DFT results

| Crystal | System | Method | Remark | Reaction energy per 3 O replaced by 2 N in the bare film, consuming NH3 and releasing H2O (negative if favorable) [eV] |
|---|---|---|---|---|
| freestanding ZrO2 membrane with (011) faces and 8 cation layers, derived from the polar oIII polymorph (Pca2_1) | polar axis c, with 1 × (3 O replaced by 2 N) on each face per 38 Å² cell | PBEsol on r2SCAN+rVV10 geometries | not checked against measurements; includes the effect of the field from its faces' net charge; the bare film is only metastable | 3.687 |